r2SCAN+rVV10 run on antipolar orthorhombic (Pbca) HfO2 with Gd on 6.25% of the cation sites and compensating vacancies on 1.56% of the O sites, clamped to the polar phase's (001) plane at +2% biaxial strain, in its own lowest orientation, one quasi-random Hf30Gd2O63 cell finished: effective number of nearest neighbors of Gd = 6.9, mean bond distance of Gd to its bonded neighbours = 2.331 Å, effective number of nearest neighbors of Hf = 6.6, mean bond distance of Hf to its bonded neighbours = 2.140 Å, effective number of nearest neighbors of O = 3.4, mean bond distance of O to its bonded neighbours = 2.145 Å
PBEsol on rescaled r2SCAN geometries run on tetragonal zirconium(IV) oxide in P42/nmc, tetragonal, decohesion between adjacent (001) planes, tetragonal structure, interlayer spacing at the cut 0.56 Å, outermost layer O on both surfaces (remark: not checked against measurements) finished: relaxed work of separation W_sep in the 1×1 surface cell (both surfaces combined) = 2.69 J/m², unrelaxed cleavage energy (total for both faces) = 2.91 J/m², critical stress σ_c for rigid cleavage, estimated at the r²SCAN peak-stress opening = 24.1 GPa
DFT-HSE06 run on aluminium nitride, Na on the Al site finished: d_min(Na–N), q = 0 = 2.16 Å, off-center distance of the Na dopant, charge state 0 = 0.06 Å
HSE06 ΔSCF on r2SCAN+rVV10 geometries run on hydroxyl-terminated α-Al2O3(0001) at a bridging OH coverage of 15.3 nm⁻², O atom (in a molecule with no bond to the surface; bonded to H and O; accepting an H bond from O) of intact adsorbed H2O2, coverage = 0.73/nm2 (remark: not checked against measurements; less sure, as electrons probably drifted into a level that the hole pulls down) finished: O 1s CLS vs. gaseous H2O2 (O site bonded to H and O) = -1.81 eV
DFT-r2SCAN run on amorphous Ga-Zn oxide (Ga:Zn = 1:1), Ga atom (bonded to 4 O at 1.80 to 1.92 Å), defect-free, quenched sample 6 (remark: such values missed their lab check; a learned potential made the glass) finished: ⁷¹Ga quadrupolar coupling constant C_Q = -14.3 MHz, quadrupolar asymmetry = 0.83
rev-vdW-DF2//r2SCAN+rVV10 run on PH3 adsorbed on α-quartz SiO2(10-10) with 7.6 vicinal silanols per nm², coverage 0.76 per nm², intact (remark: the same calculation in r2SCAN+rVV10 missed its lab check) finished: E_slab+ads − E_slab − E_ads,free = -0.29 eV
rev-vdW-DF2 run on the reaction Ni(iPr-dad)* → Ni* + iPr-dad* on Ni/Si-terminated NiSi(111), iPr-dad: 1,4-diisopropyl-1,4-diazabutadiene (remark: this method missed its lab check; the saddle has no imaginary mode on a rigid slab) finished: E_a from the adsorbed reactant = 0.92 eV
DFT-HSE06 run on tetragonal hafnium(IV) silicate in I41/amd, tetragonal, defect pair of antisite Si on the Hf sublattice and a vacant O site, charge -1, spin 1/2, about C1 symmetry, nucleus: O with 2 Si at 1.65 to 1.75 Å and 1 Hf at 2.35 Å, 1.75 Å from the atom with the most spin finished: smallest-magnitude principal value of the ¹⁷O hyperfine tensor = -68.5 MHz, ¹⁷O HFC principal value A_ii (second largest in magnitude) = -68.8 MHz, ¹⁷O HFC principal value A_ii (greatest in magnitude) = -92.4 MHz, A_iso^core(¹⁷O) = 4.97 MHz